DFT results

According to r²SCAN, a Pb-for-In substitution (site 3 of 6) in In₆AlAs₄Sb₃ (Cm) (1 in 18) has a calculated gap between filled and empty levels of 0.000 eV. According to LDA, a Fe-for-Cu substitution in stannite-type Cu₂CdSnTe₄ (1 in 8) has a calculated gap between filled and empty levels of 0.000 eV. According to HSE06, Hf₂ZrPd₄Si₄ (C2/m) has a calculated gap between filled and empty levels of 0.000 eV. At the r²SCAN level, the neutral Te vacancy (site 3 of 7) in ordered W₀.₂₅Mo₀.₇₅S₀.₂₅Te₁.₇₅ (Cm) (24-atom cell) shows a calculated gap between filled and empty levels of 0.035 eV. According to revM06, a neutral Cu interstitial defect in ordered AlP₀.₂As₀.₄Sb₀.₄ (R3m) (40-atom cell) has a calculated gap between filled and empty levels of 0.000 eV. At the AM05 level, a Bi-for-Sr substitution in SrO₂ (Cmcm) (1 in 12) shows a calculated gap between filled and empty levels of 0.657 eV. At the rVV10 level, a Br-for-Se substitution (next to 6 Bi) in Bi₅SbSe₂Te₇ (P1) (1 in 4) shows a calculated gap between filled and empty levels of 0.000 eV. At the HSE06 level, Mn substituting for Fe in Cs4KLiFe2F12 (R-3m) (1 in 4) shows a calculated gap between filled and empty levels of 3.753 eV, a net spin moment of the cell of 19 μB and a largest spin moment on one atom of 4.238 μB. At the LDA level, the neutral Sn vacancy (site 1 of 2) in CsKCdSn (Amm2) (32-atom cell) shows a calculated gap between filled and empty levels of 0.000 eV. At the DD-PBE0 level, a neutral Cl interstitial in RbLiTeCl6 (P312) (27-atom cell) shows a calculated gap between filled and empty levels of 3.664 eV, a net spin moment of the cell of 1 μB and a largest spin moment on one atom of 0.569 μB. According to r²SCAN, an In-for-Sn substitution in ordered SnSi₁.₅Ge₁.₅C (C2) (1 in 6) has a calculated gap between filled and empty levels of 0.000 eV. At the GFN1-xTB (tight binding) level, SnGe10Si (Cm) shows a calculated gap between filled and empty levels of 0.000 eV. At the HISS level, a Ti-for-Bi substitution in Bi₂Ge₃O₉ (P6₃/m) (1 in 4) shows a calculated gap between filled and empty levels of 4.070 eV, a net spin moment of the cell of 1 μB and a largest spin moment on one atom of 0.730 μB. According to HSE06, a Ni-for-vanadium substitution in VNbO₄ (C2/c) (1 in 4) has a calculated gap between filled and empty levels of 0.958 eV, a net spin moment of the cell of 7 μB and a largest spin moment on one atom of 1.724 μB. At the PBEsol level, an Al-for-Hg substitution in HgPo (P3₁21) (1 in 12) shows a calculated gap between filled and empty levels of 0.000 eV. According to LDA, neutral antisite Sc on the Co sublattice in Sc₂CoSnO₆ (R3) (40-atom cell) has a calculated gap between filled and empty levels of 0.000 eV. According to WC, neutral antisite Al on the As sublattice in ordered AlP₀.₂₅As₀.₅Sb₀.₂₅ (Amm2) (32-atom cell) has a calculated gap between filled and empty levels of 0.000 eV. According to LDA, the neutral As vacancy (site 2 of 5) in Ga₃Al₃As₅Sb (Pm) (24-atom cell) has a calculated gap between filled and empty levels of 0.000 eV. At the N12 level, the neutral Se vacancy (site 1 of 5) in a sheet of ordered VSnS₁.₅Se₂.₅ (36-atom cell) (remark: doubtful: the moment doesn't fit the electron count, so bands are partly filled on this k-mesh) shows a calculated gap between filled and empty levels of 0.000 eV. According to LDA, a neutral Se vacancy (site 1 of 2) in In2TeSe (P3m1) (32-atom cell) has a calculated gap between filled and empty levels of 0.210 eV. According to optB86b-vdW, InGa3P3Sb (Pmm2) has a calculated gap between filled and empty levels of 0.000 eV. According to WC, Si₁₅Cl (Cm) (far pair) has a calculated gap between filled and empty levels of 0.169 eV. At the HSE06 level, a Ge-for-Ga substitution (site 2 of 4) in InGa₂AsSb₂ (P3m1) (1 in 12) shows a calculated gap between filled and empty levels of 0.000 eV. At the LDA level, an As-for-P substitution (site 3 of 4) in PtSi₄P₄ (P1) (12.5% As) shows a calculated gap between filled and empty levels of 0.000 eV.